Simulation summary

## gas-phase EI fragmentation ZrF₂Cl + e⁻ → [ZrFCl]⁺ + F + 2e⁻
ωB97M-V//ωB97X-D3(BJ) results
remark: not checked against measurements
thermochemical threshold Eth(0 K): 14.05 eV

## gas-phase EI fragmentation TiHF₂ + e⁻ → [TiF₂]⁺ + H + 2e⁻
CCSD(T)//ωB97X-D3(BJ) results
remark: not checked against measurements
thermochemical threshold Eth(0 K): 10.74 eV